With revPBE+D3(BJ), we obtain for a 2D slab of ordered InTe0.75S0.25 (remark: doubtful) an ionization potential of 5.14 eV.